{"formula": "Rh3Sc5", "sg": "P6_3/mcm", "xc": "r2SCAN", "unscreened free-carrier plasma energy ħω_p [eV]": 2.31, "unscreened plasma energy (minimum over polarisation directions) [eV]": 2.15, "lowest plasmon energy [eV]": 10.23, "plasmonic figure of merit −ε′/ε″ at 633 nm": 0.00, "solar absorptance of an opaque sample [%]": 43, "luminous transmittance of a 10 nm thick film [%]": 27}
{"formula": "CrGa2Ta6", "sg": "P-62m", "xc": "r2SCAN", "unscreened free-carrier plasma energy ħω_p [eV]": 3.90, "unscreened plasma energy (minimum over polarisation directions) [eV]": 2.52, "lowest plasmon energy [eV]": 20.63, "solar absorptance of an opaque sample [%]": 43, "luminous transmittance of a 10 nm thick film [%]": 19, "hyperbolic window width [eV]": 0.00}
{"formula": "CuRuSn4", "sg": "I4/mcm", "xc": "r2SCAN", "unscreened free-carrier plasma energy ħω_p [eV]": 3.78, "unscreened plasma energy (minimum over polarisation directions) [eV]": 3.55, "lowest plasmon energy [eV]": 14.35, "solar absorptance of an opaque sample [%]": 45, "luminous transmittance of a 10 nm thick film [%]": 14, "hyperbolic window width [eV]": 0.00}
{"formula": "LiPd2In", "sg": "I4/mmm", "xc": "r2SCAN", "unscreened free-carrier plasma energy ħω_p [eV]": 6.82, "unscreened plasma energy (minimum over polarisation directions) [eV]": 5.85, "plasmonic figure of merit −ε′/ε″ at 633 nm": 0.87, "solar absorptance of an opaque sample [%]": 30, "luminous transmittance of a 10 nm thick film [%]": 38, "hyperbolic window width [eV]": 0.00}